(111) cubic cadmium oxide surface in Pm3̄n, No. 223, 3.6 Å film by LDA → IP 6.25 eV
trigonal Sr₃ZrAl₂O₉ in P3̄m1, No. 164 by rev-vdW-DF2 → electronic density of states near the Fermi level (within about 0.4 eV) 0.542 states/eV per atom
triclinic Pb₂SnSeTe₂ in P1, No. 1, neutral missing Se atom (next to 4 Pb and 2 Sn), 24-atom cell by GGA-PBEsol → mean outward NN displacement Δr around the defect -0.047 Å, maximum host-atom displacement 0.249 Å
IrRhNi2Al4 in P4/mmm by HISS → electronic density of states near the Fermi level (within about 0.4 eV) 0.252 states/eV per atom